Relaxed structures from a DFT study of SiH3CH3 adsorbed on Si-terminated C54-TiSi2(111) precovered with 8.8 Br per nm²

They can include metastable forms and reference structures, such as a clean host or a free molecule. Learned potentials proposed many of the starting structures, and made any amorphous part.

A slab (Br12CH6Si49Ti24), relaxed in rev-vdW-DF2 with the first 30 atoms held:
92
Lattice="11.8869 0 0 -3.2621 11.4608 0 0 0 27.5" pbc="T T F"
Si 0.07 2.651 6
Si 6.014 2.651 6
Si 2.945 6.471 6
Si 8.889 6.471 6
Si -0.123 10.292 6
Si 5.82 10.292 6
Si 3.042 1.896 6.934
Si 8.986 1.896 6.934
Si -0.026 5.716 6.934
Si 5.917 5.716 6.934
Si 2.849 9.536 6.934
Si 8.792 9.536 6.934
Ti 5.072 0.384 7.256
Ti 11.016 0.384 7.256
Ti 2.004 4.204 7.256
Ti 7.947 4.204 7.256
Ti -1.065 8.024 7.256
Ti 4.879 8.024 7.256
Ti -0.968 3.448 8.19
Ti 4.975 3.448 8.19
Ti 1.907 7.269 8.19
Ti 7.85 7.269 8.19
Ti -1.162 11.089 8.19
Ti 4.782 11.089 8.19
Si 1.062 1.936 8.512
Si 7.005 1.936 8.512
Si 3.937 5.757 8.512
Si 9.88 5.757 8.512
Si 0.868 9.577 8.512
Si 6.812 9.577 8.512
Si 9.913 1.237 9.443
Si 0.923 5.034 9.414
Si -2.13 8.848 9.422
Si 3.848 8.865 9.43
Si 3.939 1.215 9.46
Si 6.867 5.03 9.465
Si 2.912 3.485 9.686
Si -0.194 7.283 9.673
Si 2.686 11.124 9.684
Si 8.648 11.106 9.695
Si 8.862 3.483 9.757
Si 5.81 7.255 9.761
Si -0.008 2.668 10.546
Si 2.994 6.615 10.508
Si 5.937 2.699 10.584
Si 8.806 6.418 10.591
Si -0.249 10.334 10.664
Si 5.785 10.404 10.733
Ti 7.708 8.77 10.904
Ti 4.848 4.971 11.031
Ti 1.788 8.809 11.018
Ti 7.941 1.203 11.085
Ti -0.957 4.954 11.159
Ti 1.992 1.155 11.279
Ti 4.946 0.342 11.948
Ti 10.912 0.434 11.932
Ti 1.939 4.205 11.933
Si 0.942 6.544 11.912
Si 3.716 10.216 11.928
Ti 7.79 4.217 12.024
Ti -1.193 8.003 11.959
Ti 4.878 7.962 12.042
Si 3.969 2.74 12.058
Si -2.346 10.245 12.094
Si 9.859 2.736 12.278
Si 8.203 6.952 12.739
Si 3.017 6.465 12.976
Si 0.315 2.541 13.058
Si 6.06 2.619 13.201
Si 0.587 9.377 13.225
Br 5.868 5.615 13.274
Si 7.18 9.35 13.332
Br -0.698 6.083 13.781
Br 3.127 0.214 13.878
Br 6.84 0.088 13.957
Si 9.267 8.611 14.057
Br 10.258 0.009 14.41
Br 8.896 3.646 14.411
Br 2.635 4.787 14.602
Br 5.321 8.559 14.658
Br 1.514 8.841 15.248
Br 0.397 2.448 15.393
Br 5.578 2.809 15.478
Br -2.174 8.533 16.26
H 3.548 0.021 17.037
H 0.586 0.266 17.694
H 2.933 2.279 17.663
Si 2.966 0.86 18.128
C 1.243 0.261 18.576
H -1.987 10.696 18.97
H 3.875 0.776 19.311
H 0.79 0.906 19.343

A slab (Br12CH6Si49Ti24), relaxed in rev-vdW-DF2 with the first 30 atoms held:
92
Lattice="11.8869 0 0 -3.2621 11.4608 0 0 0 27.5" pbc="T T F"
Si 0.07 2.651 6
Si 6.014 2.651 6
Si 2.945 6.471 6
Si 8.889 6.471 6
Si -0.123 10.292 6
Si 5.82 10.292 6
Si 3.042 1.896 6.934
Si 8.986 1.896 6.934
Si -0.026 5.716 6.934
Si 5.917 5.716 6.934
Si 2.849 9.536 6.934
Si 8.792 9.536 6.934
Ti 5.072 0.384 7.256
Ti 11.016 0.384 7.256
Ti 2.004 4.204 7.256
Ti 7.947 4.204 7.256
Ti -1.065 8.024 7.256
Ti 4.879 8.024 7.256
Ti -0.968 3.448 8.19
Ti 4.975 3.448 8.19
Ti 1.907 7.269 8.19
Ti 7.85 7.269 8.19
Ti -1.162 11.089 8.19
Ti 4.782 11.089 8.19
Si 1.062 1.936 8.512
Si 7.005 1.936 8.512
Si 3.937 5.757 8.512
Si 9.88 5.757 8.512
Si 0.868 9.577 8.512
Si 6.812 9.577 8.512
Si 3.993 1.228 9.449
Si 9.919 1.223 9.431
Si 0.926 5.037 9.415
Si 6.851 5.026 9.423
Si -2.128 8.795 9.435
Si 3.795 8.856 9.43
Si 2.932 3.465 9.67
Si 8.846 3.487 9.723
Si -0.174 7.274 9.731
Si 5.788 7.285 9.707
Si 8.642 11.085 9.666
Si 2.718 11.15 9.702
Si -0.044 2.679 10.497
Si 2.89 6.574 10.503
Si 5.932 2.706 10.631
Si 8.817 6.41 10.743
Si 5.818 10.374 10.724
Si -0.118 10.399 10.761
Ti 7.763 8.742 11.001
Ti 1.964 1.19 11.085
Ti 7.957 1.179 11.076
Ti 4.843 5.012 11.073
Ti -0.947 4.958 11.168
Ti 1.799 8.821 11.182
Ti 1.868 4.21 11.809
Ti 10.968 0.377 11.923
Si -2.217 10.3 11.907
Si 3.736 10.256 11.906
Ti 5.047 0.525 11.96
Ti 7.83 4.145 11.978
Ti -1.258 7.854 12.032
Ti 4.725 7.945 11.953
Si 3.875 2.769 12.091
Si 6.753 6.419 12.129
Si 1.041 6.558 12.095
Si 9.905 2.666 12.229
Si 0.382 2.427 12.942
Si 3.239 6.127 13.049
Si 5.843 3.212 13.241
Si 7.008 9.181 13.305
Si 8.498 7.198 13.469
Si 1.061 9.523 13.544
Br 7.244 0.369 13.686
Br -0.628 5.888 13.822
Br 3.855 0.338 14.291
Br 8.917 3.501 14.321
Br -1.327 9.252 14.333
Br 5.185 8.416 14.526
Br 7.343 11.204 14.489
Br 0.738 2.591 15.219
Br 3.165 5.547 15.255
Br 5.667 3.138 15.528
Br 1.896 8.873 15.543
Br 8.335 6.9 15.759
H 0.602 5.846 16.816
H 9.961 4.113 17.137
H -0.73 6.938 17.267
C -0.072 6.137 17.635
Si -1.075 4.667 18.233
H 0.544 6.544 18.449
H -0.174 3.577 18.717
H 9.913 5.067 19.358

A slab (Br12CH6Si49Ti24), relaxed in rev-vdW-DF2 with the first 30 atoms held:
92
Lattice="11.8869 0 0 -3.2621 11.4608 0 0 0 27.5" pbc="T T F"
Si 0.07 2.651 6
Si 6.014 2.651 6
Si 2.945 6.471 6
Si 8.889 6.471 6
Si -0.123 10.292 6
Si 5.82 10.292 6
Si 3.042 1.896 6.934
Si 8.986 1.896 6.934
Si -0.026 5.716 6.934
Si 5.917 5.716 6.934
Si 2.849 9.536 6.934
Si 8.792 9.536 6.934
Ti 5.072 0.384 7.256
Ti 11.016 0.384 7.256
Ti 2.004 4.204 7.256
Ti 7.947 4.204 7.256
Ti -1.065 8.024 7.256
Ti 4.879 8.024 7.256
Ti -0.968 3.448 8.19
Ti 4.975 3.448 8.19
Ti 1.907 7.269 8.19
Ti 7.85 7.269 8.19
Ti -1.162 11.089 8.19
Ti 4.782 11.089 8.19
Si 1.062 1.936 8.512
Si 7.005 1.936 8.512
Si 3.937 5.757 8.512
Si 9.88 5.757 8.512
Si 0.868 9.577 8.512
Si 6.812 9.577 8.512
Si 9.913 1.243 9.425
Si 0.921 5.043 9.415
Si 6.857 5.022 9.418
Si -2.129 8.788 9.437
Si 3.808 8.858 9.427
Si 3.962 1.228 9.47
Si 2.922 3.489 9.663
Si 8.852 3.498 9.726
Si -0.18 7.272 9.725
Si 5.787 7.275 9.711
Si 8.617 11.103 9.651
Si 2.696 11.155 9.688
Si -0.016 2.659 10.516
Si 2.899 6.574 10.501
Si 5.95 2.722 10.626
Si -0.139 10.353 10.708
Si 5.817 10.389 10.716
Si 8.801 6.402 10.761
Ti 7.738 8.733 10.976
Ti 7.957 1.188 11.071
Ti 4.862 5.045 11.066
Ti 1.811 8.812 11.133
Ti -0.955 4.942 11.166
Ti 2.021 1.178 11.295
Ti 1.884 4.233 11.816
Si -2.264 10.263 11.822
Ti 10.944 0.382 11.936
Si 3.735 10.269 11.87
Ti 4.998 0.49 11.951
Si 3.923 2.846 12.038
Ti 7.814 4.141 11.98
Ti -1.281 7.848 12.021
Ti 4.733 7.961 11.952
Si 1.019 6.569 12.062
Si 9.883 2.672 12.239
Si 6.774 6.435 12.186
Si 0.323 2.495 12.977
Si 3.225 6.165 13.051
Si 5.834 3.235 13.268
Si 7.019 9.159 13.311
Si 8.509 7.255 13.537
Si 1.174 9.414 13.465
Br 7.116 0.389 13.69
Br 3.159 0.696 13.776
Br -0.67 5.846 13.774
Br 8.851 3.508 14.344
Br -1.077 9.163 14.35
Br 5.18 8.441 14.527
Br 7.385 11.203 14.474
Br 0.547 2.725 15.273
Br 2.996 5.782 15.295
Br 5.501 3.171 15.529
Br 2.035 9.449 15.557
Br 8.428 6.956 15.825
H 8.254 1.148 16.459
H 6.285 9.909 17.269
C 8.659 1.081 17.479
H 9.679 1.493 17.465
H 4.011 10.194 18.031
H 8.041 1.724 18.122
Si 5.388 10.771 18.1
H 5.858 10.699 19.515

A slab (Br12CH6Si49Ti24), relaxed in rev-vdW-DF2 with the first 30 atoms held:
92
Lattice="11.8869 0 0 -3.2621 11.4608 0 0 0 27.5" pbc="T T F"
Si 0.07 2.651 6
Si 6.014 2.651 6
Si 2.945 6.471 6
Si 8.889 6.471 6
Si -0.123 10.292 6
Si 5.82 10.292 6
Si 3.042 1.896 6.934
Si 8.986 1.896 6.934
Si -0.026 5.716 6.934
Si 5.917 5.716 6.934
Si 2.849 9.536 6.934
Si 8.792 9.536 6.934
Ti 5.072 0.384 7.256
Ti 11.016 0.384 7.256
Ti 2.004 4.204 7.256
Ti 7.947 4.204 7.256
Ti -1.065 8.024 7.256
Ti 4.879 8.024 7.256
Ti -0.968 3.448 8.19
Ti 4.975 3.448 8.19
Ti 1.907 7.269 8.19
Ti 7.85 7.269 8.19
Ti -1.162 11.089 8.19
Ti 4.782 11.089 8.19
Si 1.062 1.936 8.512
Si 7.005 1.936 8.512
Si 3.937 5.757 8.512
Si 9.88 5.757 8.512
Si 0.868 9.577 8.512
Si 6.812 9.577 8.512
Si 3.977 1.236 9.438
Si 9.93 1.217 9.425
Si 0.931 5.037 9.403
Si 6.85 5.012 9.421
Si -2.139 8.804 9.423
Si 3.816 8.894 9.425
Si 2.907 3.489 9.721
Si 8.851 3.473 9.71
Si -0.211 7.288 9.669
Si 5.797 7.279 9.713
Si 8.646 11.094 9.659
Si 2.711 11.162 9.712
Si 2.985 6.668 10.458
Si -0.013 2.692 10.563
Si 5.949 2.696 10.647
Si 8.785 6.413 10.742
Si 5.817 10.371 10.701
Si -0.108 10.396 10.788
Ti -1.006 4.964 11.037
Ti 7.75 8.731 10.973
Ti 1.966 1.172 11.065
Ti 7.974 1.167 11.061
Ti 4.85 5.004 11.06
Ti 1.815 8.847 11.154
Ti 10.962 0.335 11.926
Si 1.013 6.577 11.875
Si 3.767 10.246 11.925
Si -2.218 10.282 11.884
Ti 5.063 0.509 11.985
Ti 1.771 4.144 12.011
Ti 7.873 4.124 11.969
Ti -1.274 7.843 11.985
Ti 4.757 7.938 11.983
Si 3.896 2.749 12.082
Si 9.987 2.657 12.218
Si 6.757 6.39 12.164
Si 3.185 6.168 12.908
Si 0.456 2.216 13.105
Si 5.828 3.337 13.236
Si 6.998 9.014 13.323
Si 8.534 7.146 13.509
Br 7.314 0.42 13.642
Br -0.578 5.767 13.623
Si 1.115 9.402 13.561
Br 8.966 3.468 14.321
Br -1.267 9.232 14.287
Br 4.105 0.188 14.444
Br 7.288 11.052 14.457
Br 2.567 4.666 14.63
Br 5.183 8.285 14.597
Br 0.684 1.998 15.409
Br 5.665 3.413 15.525
Br 1.853 8.413 15.486
Br 8.531 6.798 15.797
H 0.009 5.172 16.544
C 0.025 5.419 17.615
H 2.698 6.204 17.673
H -0.346 6.447 17.733
H 2.284 3.856 18.075
H -0.677 4.742 18.124
Si 1.757 5.234 18.315
H 1.763 5.496 19.786

A slab (Br12CH6Si49Ti24), relaxed in rev-vdW-DF2 with the first 30 atoms held:
92
Lattice="11.8869 0 0 -3.2621 11.4608 0 0 0 27.5" pbc="T T F"
Si 0.07 2.651 6
Si 6.014 2.651 6
Si 2.945 6.471 6
Si 8.889 6.471 6
Si -0.123 10.292 6
Si 5.82 10.292 6
Si 3.042 1.896 6.934
Si 8.986 1.896 6.934
Si -0.026 5.716 6.934
Si 5.917 5.716 6.934
Si 2.849 9.536 6.934
Si 8.792 9.536 6.934
Ti 5.072 0.384 7.256
Ti 11.016 0.384 7.256
Ti 2.004 4.204 7.256
Ti 7.947 4.204 7.256
Ti -1.065 8.024 7.256
Ti 4.879 8.024 7.256
Ti -0.968 3.448 8.19
Ti 4.975 3.448 8.19
Ti 1.907 7.269 8.19
Ti 7.85 7.269 8.19
Ti -1.162 11.089 8.19
Ti 4.782 11.089 8.19
Si 1.062 1.936 8.512
Si 7.005 1.936 8.512
Si 3.937 5.757 8.512
Si 9.88 5.757 8.512
Si 0.868 9.577 8.512
Si 6.812 9.577 8.512
Si 9.913 1.242 9.424
Si 0.923 5.043 9.415
Si 6.857 5.022 9.418
Si -2.129 8.787 9.436
Si 3.808 8.86 9.428
Si 3.962 1.229 9.47
Si 2.922 3.49 9.665
Si 8.851 3.498 9.724
Si -0.181 7.272 9.726
Si 5.787 7.273 9.712
Si 8.616 11.104 9.65
Si 2.698 11.154 9.691
Si -0.014 2.659 10.517
Si 2.901 6.577 10.5
Si 5.948 2.722 10.625
Si -0.135 10.352 10.709
Si 5.813 10.389 10.713
Si 8.8 6.403 10.764
Ti 7.734 8.733 10.968
Ti 7.955 1.188 11.068
Ti 4.862 5.046 11.068
Ti 1.814 8.814 11.139
Ti -0.957 4.942 11.159
Ti 2.02 1.175 11.294
Ti 1.88 4.233 11.821
Si -2.264 10.257 11.816
Ti 10.942 0.375 11.939
Si 3.738 10.271 11.877
Ti 4.999 0.493 11.95
Si 3.92 2.847 12.038
Ti 7.814 4.14 11.977
Ti -1.284 7.845 12.024
Ti 4.739 7.963 11.955
Si 1.019 6.572 12.057
Si 9.885 2.668 12.231
Si 6.777 6.436 12.191
Si 0.324 2.485 12.978
Si 3.224 6.169 13.049
Si 5.831 3.24 13.265
Si 7.035 9.143 13.319
Si 1.183 9.418 13.476
Si 8.512 7.245 13.554
Br 7.121 0.396 13.681
Br 3.157 0.684 13.774
Br -0.664 5.83 13.765
Br 8.85 3.505 14.332
Br -1.058 9.139 14.363
Br 5.185 8.444 14.534
Br 7.395 11.192 14.479
Br 0.548 2.721 15.275
Br 2.982 5.79 15.294
Br 5.491 3.183 15.527
Br 2.049 9.478 15.568
Br 8.444 6.915 15.841
H 8.275 0.857 16.435
H 9.861 3.239 17.52
H 8.16 3.762 17.47
Si 8.326 1.307 17.859
C 8.872 3.098 17.981
H 6.967 1.114 18.449
H 9.283 0.412 18.578
H 8.939 3.412 19.033

A slab (Br12CH6Si49Ti24), relaxed in rev-vdW-DF2 with the first 30 atoms held:
92
Lattice="11.8869 0 0 -3.2621 11.4608 0 0 0 27.5" pbc="T T F"
Si 0.07 2.651 6
Si 6.014 2.651 6
Si 2.945 6.471 6
Si 8.889 6.471 6
Si -0.123 10.292 6
Si 5.82 10.292 6
Si 3.042 1.896 6.934
Si 8.986 1.896 6.934
Si -0.026 5.716 6.934
Si 5.917 5.716 6.934
Si 2.848 9.536 6.934
Si 8.792 9.536 6.934
Ti 5.072 0.384 7.256
Ti 11.016 0.384 7.256
Ti 2.004 4.204 7.256
Ti 7.947 4.204 7.256
Ti -1.065 8.024 7.256
Ti 4.878 8.024 7.256
Ti -0.968 3.448 8.19
Ti 4.975 3.448 8.19
Ti 1.907 7.269 8.19
Ti 7.85 7.269 8.19
Ti -1.162 11.089 8.19
Ti 4.782 11.089 8.19
Si 1.062 1.936 8.512
Si 7.005 1.936 8.512
Si 3.937 5.757 8.512
Si 9.88 5.757 8.512
Si 0.868 9.577 8.512
Si 6.812 9.577 8.512
Si 3.977 1.236 9.438
Si 9.93 1.217 9.425
Si 0.931 5.038 9.404
Si 6.85 5.012 9.421
Si -2.138 8.803 9.423
Si 3.817 8.893 9.426
Si 2.907 3.489 9.722
Si 8.85 3.473 9.709
Si -0.21 7.287 9.671
Si 5.796 7.278 9.713
Si 8.645 11.093 9.659
Si 2.711 11.16 9.71
Si 2.985 6.666 10.459
Si -0.012 2.693 10.563
Si 5.946 2.696 10.644
Si 8.785 6.414 10.744
Si 5.816 10.371 10.701
Si -0.109 10.395 10.786
Ti -1.006 4.964 11.037
Ti 7.749 8.73 10.969
Ti 1.966 1.171 11.064
Ti 7.973 1.167 11.061
Ti 4.852 5.004 11.062
Ti 1.816 8.846 11.154
Ti 10.962 0.335 11.925
Si 1.016 6.579 11.881
Si 3.766 10.246 11.926
Si -2.219 10.279 11.881
Ti 5.061 0.51 11.98
Ti 1.77 4.146 12.015
Ti 7.871 4.124 11.968
Ti -1.274 7.84 11.987
Ti 4.758 7.939 11.983
Si 3.892 2.75 12.082
Si 9.985 2.656 12.216
Si 6.76 6.392 12.165
Si 3.193 6.164 12.912
Si 0.456 2.215 13.104
Si 5.828 3.327 13.232
Si 7.007 9.005 13.326
Si 8.538 7.14 13.518
Br 7.308 0.416 13.646
Br -0.57 5.758 13.625
Si 1.117 9.408 13.56
Br 8.962 3.465 14.316
Br -1.262 9.22 14.292
Br 4.086 0.197 14.421
Br 7.282 11.055 14.452
Br 5.184 8.288 14.595
Br 2.567 4.694 14.655
Br 0.683 2.005 15.407
Br 5.664 3.38 15.523
Br 1.868 8.445 15.492
Br 8.535 6.775 15.805
H -2.639 10.591 16.862
H 0.358 10.96 17.454
H -2.099 9.17 17.788
C -2.302 10.249 17.851
H 2.211 1.206 18.433
Si -0.777 11.198 18.397
H 8.757 10.398 18.559
H -0.345 10.765 19.759
